Calculated properties

| formula | case | functional | remark | result |
|---|---|---|---|---|
| a 3-atom Ta cluster on Si(100)-(2×1), with one H on each dimer atom | lowest form found, including any reaction with the surface | r2SCAN+rVV10 | this method missed its lab check; an atom lies within the surface; includes the cost of raising sunken adatoms to the surface; it reacts with the surface, and a lower structure may well be missing | cluster binding energy per atom vs. separated adatoms on the surface (positive = bound) 1.29 eV |
| 4-atom In cluster on TiN(111) capped by 1 ML F occupying the N sites of the following layer | lowest total energy among the structures sampled, no cluster-surface reaction | DFT-PBEsol | the same calculation in r2SCAN+rVV10 missed its lab check; an idealized termination | cluster binding energy per atom vs. separated adatoms on the surface (positive = bound) 0.52 eV; E$_b$ = (E$_{slab}$ + n E$_{atom}$ − E$_{cluster}$/slab)/n 1.44 eV; energy required to break up into separate 2- and 2-atom clusters on the surface 1.80 eV |